Calculated properties

formula  space group  method  conduction-band effective mass [m_0]
C6H16Al2Cl4N2  P-1  HSE06+D3(BJ)  1.03